Calculated properties

[PBEsol on HSE06 geometries] aluminium nitride, complex formed by hydrogen at an interstitial site and a titanium dopant on an aluminum site (H_i–Ti_Al), charge +1, spin 1/2, about Cs symmetry, nucleus: Al with 4 N at 1.86 to 1.98 Å and 1 H at 2.08 Å, 3.07 Å from the atom with the most spin (remark: this charge is never the stable one; the isotropic part lacks core polarization): ²⁷Al isotropic hyperfine coupling constant = 10.6 MHz, ²⁷Al anisotropic hyperfine constant b (A∥ = a + 2b) = 0.39 MHz
[PBEsol on HSE06 geometries] alpha-aluminium oxide, lithium dopant on an aluminum site (Li_Al), charge -1, spin 1/2, about C1 symmetry, nucleus: Al with 6 O at 1.86 to 1.95 Å, 1.92 Å from the atom with the most spin (remark: the isotropic part lacks core polarization): ²⁷Al isotropic hyperfine coupling constant = -13.3 MHz, ²⁷Al anisotropic hyperfine constant b (A∥ = a + 2b) = 0.66 MHz